First-principles data

Zr2N2O(101) slab (I4/mmm), 11.3 Å film by DFT-PBEsol => surface energy 1.04 J/m²
Sc3SiSe2 (C2/c), (010) surface, 11.4 Å film by TM (remark: doubtful: it includes the strain energy of another functional's geometry) => surface energy 1.69 J/m²
VTaC2(100) slab (C2/m), 12.9 Å film by DFT-PBEsol => surface energy 1.63 J/m²
Ba2Cu2O3(100) slab (C2/m), 6.5 Å film by hybrid DFT (HSE06) => surface energy 0.51 J/m²
TiAu2Zn2 (Cmcm), (001) surface, 4.3 Å film by r2SCAN+SOC => surface energy 1.08 J/m²
Cs2BaI4(010) slab (C2/m), 10.2 Å film by r2SCAN+D4 (remark: doubtful: it includes the strain energy of another functional's geometry) => surface energy 0.23 J/m²
TlMnSbI6(11-20) slab (P312), 7.5 Å film by DFT-PBEsol => surface energy 0.10 J/m²
Si4C3Sn(11-20) slab (R3m), 8.3 Å film by DFT-PBEsol => surface energy 1.37 J/m²
Ca4N2ClI(11-20) slab (R-3m), 5.5 Å film by DFT (LDA) (remark: doubtful: it includes the strain energy of another functional's geometry) => surface energy 1.11 J/m²
CaLaAgSe3(010) slab (P21/m), 8.3 Å film by DFT-PBEsol (remark: doubtful: this method may have relaxed the cell to another structure than the given one) => surface energy 0.59 J/m²
U2Ir2Sn(100) slab (P4/mbm), 7.6 Å film by DFT (LDA) (remark: doubtful: it includes the strain energy of another functional's geometry) => surface energy 2.07 J/m²
In4AlAs5(100) slab (I-4), 19.0 Å film by BEEF-vdW (remark: doubtful: it includes the strain energy of another functional's geometry) => surface energy 0.69 J/m²